Calculated properties

crystal; space group; functional; remark; energy relative to the Immm phase [meV/atom]
K2PdS2; Pbam, no. 55; LDA (VWN); doubtful: it includes the strain energy of another functional's geometry; 26.82
Al2Cu3Zn; P4/mmm, no. 123; DFT-LDA; doubtful: it includes the strain energy of another functional's geometry; 4.14
Cu4Al3; R3; HISS; doubtful: it includes the strain energy of another functional's geometry; 42.51
Ti3Mo; Imma; rVV10; doubtful: it includes the strain energy of another functional's geometry; 47.31
AuLi2; Pnma, no. 62; DFT-LDA; doubtful: it includes the strain energy of another functional's geometry; 13.89
MoTa2Ti; P4/mmm, no. 123; RPA@r2SCAN; -; 12.05
TaW7; C2/m, no. 12; AM05; doubtful: it includes the strain energy of another functional's geometry; -0.18